{"compound": "cubic Sr3Nb4O12", "space_group": "Im-3", "system": "point defect Ta_Nb, 1 in 8", "method": "r²SCAN", "lattice constant a [Å]": 7.994, "mean distance from the doped site to its 6 nearest neighbours [Å]": 1.991, "change in volume per atom [%]": -0.013}